Computed values

Formula; Symmetry; System; Functional; Remark; Result
Ca2Ni4InSb3; P-4m2; neutral Sb-on-Ni antisite (site 2 of 3), 30-atom cell, from the pure elements; HSE; doubtful: it includes the strain energy of another functional's geometry; E_f 1.82 eV
NaI3O8; P-4; P substituting for O (site 4 of 4), 6.25% P; MN15-L; -; "total spin moment per cell 1 μB; max. atomic spin moment ms 0.413 μB"
titanium telluride (Ti3Te2); I4/mmm; sheet, 3-layer stack; rVV10; doubtful; cleaving energy 0.55 J m⁻²
Ti2Mo2S7Te; P3m1; zirconium on the titanium site (3-fold site), 1 out of 8; rVV10; -; "density of states within about 0.4 eV of the Fermi energy 0.366 states/eV per atom; spin polarization near EF 13.95 %; total spin moment per cell 2.725 μB; max. atomic spin moment ms 0.484 μB"
B20 PtAl; P213; tantalum on the platinum site, 1 out of 32; OFR2; -; density of states within about 0.4 eV of the Fermi energy 0.235 states/eV per atom
Ga7AlP7As; Cm; -; HSE; -; "calculated largest Eg near the Fermi energy 2.194 eV; calculated E_gap (HOMO-LUMO) 2.194 eV"
Sr2Ni3; -; (110) film, about 9 Å thick; r²SCAN; -; density of states within about 0.2 eV of the Fermi energy 0.906 states/eV per atom
Au5Al; P-62m; (10-10) surface, 8.6 Å film; HSE; doubtful: it includes the strain energy of another functional's geometry; surface formation energy 0.97 J m⁻²
CdIn4P4Se; R3m; -; GGA-PBEsol; -; calculated smallest direct gap 0.412 eV
Ag3Cu2Al3 intermetallic; R3m; (11-20)-oriented surface, t_film = 7.1 Å; r²SCAN; doubtful; density of states within about 0.2 eV of the Fermi energy 0.312 states/eV per atom
BeCd2SeTe2; I-4m2; (100)-oriented surface, t_film = 10.6 Å; rev-vdW-DF2; doubtful: it includes the strain energy of another functional's geometry; surface formation energy 0.40 J m⁻²
YTi2Ga2 intermetallic; I4/mmm; (100)-oriented surface, t_film = 6.0 Å; GGA-PBEsol; -; "density of states within about 0.2 eV of the Fermi energy 1.310 states/eV per atom; spin polarization near EF 11.55 %; max. atomic spin moment ms 0.963 μB"